DFT-r2SCAN predicts that zinc-blende SnGe has a bulk modulus of 55 GPa.
DFT-PBEsol predicts that YSc2InN4 (I-4m2) has a lattice constant a of 4.628 Å, a lattice constant c of 9.241 Å, a density of 5.867 g/cm³, a mean distance to the nearest neighbour of 2.241 Å, a shortest distance from In to its first shell of neighbours of 2.315 Å and a longest distance from In to its first shell of neighbours of 2.421 Å.